Calculated properties

crystal & symmetry & system & functional & remark & result \\
\hline
InZr3B & Pm-3m & C_B, 25% C-doped & r2SCAN+SOC & - & density of states within about 0.4 eV of the Fermi level 0.511 states/eV per atom \\
Tl3NaBr4 & Cmmm & Te_Br (next to 2 Na and 4 Tl), 25% Te-doped & DFT (r2SCAN) & - & calculated widest gap near the Fermi level 1.521 eV; calculated gap between filled and empty levels 0.000 eV \\
PbAl7Cu4Ca & P1 & large pair separation & DFT-PBEsol & doubtful: the cells may differ in a second way, such as a distortion that only some of them made, so their differences needn't come from the stated change & density of states within about 0.4 eV of the Fermi level 0.292 states/eV per atom \\
Cu3Co(11-20) surface & P-6m2 & 6.2 Å slab & DFT (r2SCAN) & - & surface energy 1.9 J/m2 \\